orthorhombic Co₅AlNb₂ (#21)
functional: r2SCAN meta-GGA
formation enthalpy: -0.09 eV per atom

BaYCo4P4 (P4/mmm), (101) surface, 7.0 Å film
functional: HISS
WF: 4.42 eV

(101)-oriented tetragonal MnKCl₃ surface (#127), film 8.1 angstroms in thickness
functional: HSE06 hybrid DFT
remark: not the ground state
net spin moment: 1.00 μB/atom

(010)-oriented monoclinic ZrSc₅Sb₆ surface (#12), film 12.3 angstroms in thickness
functional: PET-MAD-S 1.6 (machine-learned potential)
surface energy σ: 1.07 J m⁻²

monoclinic ThLi₂K₂S₄ (#12)
functional: GGA-PBEsol
remark: doubtful
reciprocal of the direction-averaged inverse hole effective mass: 4.100 m_0

orthorhombic SnSiGe₂ (#26), In atom occupying a Sn lattice site (In(Sn)) (site 2 of 2), 1 in every 8 substituted
functional: r2SCAN meta-GGA
remark: doubtful
ΔE_sub: 0.22 eV

monoclinic Cd₆S₂Se₃Te (#6), neutral Cd self-interstitial (Cdᵢ), pure-element reservoirs, 24-atom supercell
functional: r2SCAN meta-GGA
defect formation energy: 2.59 eV

orthorhombic Ge₂Si (#20), neutral Ge self-interstitial (Geᵢ), germanium-rich, 24 atoms/cell
functional: mBEEF
remark: doubtful: it includes the strain energy of another functional's geometry
defect formation energy: 2.62 eV

tetragonal Nb₃Si₂ (#127), Pt atom occupying a Si lattice site (Pt(Si)), 1 in every 12 substituted
functional: r2SCAN meta-GGA
density of states within about 0.4 eV of the Fermi energy: 0.468 states/eV per atom

hexagonal Ag₆LaSr₂ (#191)
functional: GGA-PBEsol
bulk modulus B_0: 51 GPa

β-HgB₄O₇, neutral O vacancy defect (v(O)) (site 1 of 4), 48 atoms/cell
functional: GGA-PBEsol
remark: doubtful
total spin magnetic moment of the cell: 0.245 Bohr magnetons
largest local magnetic moment (spin contribution): 0.107 Bohr magnetons

Sn2SSe2Te (C2/m), Sb substituting for Te, 1 in 4
functional: WC
remark: doubtful: it includes the strain energy of another functional's geometry
ΔE_sub: 0.88 eV

monoclinic AuZnPt₂ (#15)
functional: SG4
average volume per atom: 15.1 Å3/atom

Na3Bi (P-3c1), (10-11) surface, 10.3 Å film
functional: DFT-LDA
EA: 3.36 eV

triclinic Cu₂Mg₂Sc (#2)
functional: GGA-PBEsol
calculated bandgap: 0.00 eV

monoclinic TiHf₃Se₈ (#10), As atom occupying a Se lattice site (As(Se)) (site 3 of 4), 12.5% As doping
functional: r²SCAN+D3(BJ)
lattice parameter a: 8.852 Å
b lattice parameter: 3.671 Å
cell length c: 8.790 Å
⟨d⟩ from the doped site to its 3 NNs: 2.669 Å
ΔV_atom/V_atom: -2.732 %